Calculated properties

* rhombohedral PbSe<sub>2</sub>Zn (space group R-3m, no. 166): PET-MAD-S 1.6 (machine-learned potential) C<sub>44</sub> 26.14 GPa